{"compound": "Hg2GeSe4 (100)", "space_group": "No. 82", "method": "r2SCAN+rVV10", "surface energy σ [J m⁻²]": 0.56}
{"compound": "Al2SeS (10-14)", "space_group": "No. 156", "method": "r2SCAN+rVV10", "remark": "perhaps lowered by a distortion", "surface energy σ [J m⁻²]": 0.24}
{"compound": "Ag2CdSiTeSe3", "space_group": "No. 8", "method": "r2SCAN+rVV10", "cell volume per atom [Å^3/atom]": 26.5}
{"compound": "HfTeSe4", "space_group": "No. 10", "method": "phonons at Γ and the response to a field (r2SCAN+rVV10)", "static dielectric constant εs (AMSET input)": 50.6, "effective polar optical phonon energy [meV]": 23}
{"compound": "Al4GeO8", "space_group": "No. 12", "method": "Boltzmann equation in r2SCAN", "relative coherence contribution to the lattice thermal conductivity at 300 K (BTE, r2SCAN) [%]": 1.81, "lattice thermal conductivity anisotropy ratio κ_max/κ_min at 300 K (BTE, r2SCAN)": 2.54, "lattice contribution to the thermal conductivity along the least conducting axis at 300 K, calculated by solving the BTE with the r²SCAN functional [W/(m K)]": 16.27, "mean ratio of phonon line width to phonon frequency at 300 K (DFT-BTE, r2SCAN) [%]": 0.83, "isotropic average of the lattice thermal conductivity at 300 K at the r2SCAN level [W/(m K)]": 26.95}
{"compound": "YZr3Al8", "space_group": "No. 156", "method": "r2SCAN", "modulus of rigidity (G) [GPa]": 91, "E [GPa]": 214}
{"compound": "La3SiN", "space_group": "Pnma", "method": "r2SCAN+rVV10", "enthalpy of formation [eV atom⁻¹]": -0.99}
{"compound": "HfSnO4", "space_group": "No. 13", "system": "temperature: 300, grain: 20", "method": "Boltzmann equation in r2SCAN", "isotropic average of the lattice thermal conductivity tensor at 300 K (Boltzmann transport, r2SCAN meta-GGA) [W/(m K)]": 15.87, "lattice contribution to the thermal conductivity along the least conducting axis at 300 K, calculated by solving the BTE with the r²SCAN functional [W/(m K)]": 12.50, "lattice thermal conductivity anisotropy ratio κ_max/κ_min at 300 K (BTE, r2SCAN)": 1.50, "mean ratio of phonon line width to phonon frequency at 300 K (DFT-BTE, r2SCAN) [%]": 1.10, "relative coherence contribution to the lattice thermal conductivity at 300 K (BTE, r2SCAN) [%]": 2.00, "r2SCAN orientationally averaged lattice thermal conductivity κ_lat for 20 nm grains at 300 K [W/(m K)]": 5.25}
{"compound": "Ca2PbO4 (calcium plumbate)", "space_group": "No. 55", "method": "r2SCAN with the gap of HSE06, with independent particles", "film extinction coefficient at 193 nm": 0.42, "film n at 193 nm": 2.21}
{"compound": "defect chalcopyrite zinc indium selenide", "method": "r2SCAN", "r2SCAN Boltzmann-transport lattice thermal conductivity κl along the best-conducting direction at 300 K [W/(m K)]": 5.64}
{"compound": "Y2MoO3(SeO3)3", "space_group": "P-1", "method": "r2SCAN+rVV10", "enthalpy of formation [eV atom⁻¹]": -2.12}
{"compound": "LaAlGe (lanthanum aluminum germanide)", "space_group": "No. 109", "method": "r2SCAN", "enthalpy of formation [eV atom⁻¹]": -0.81}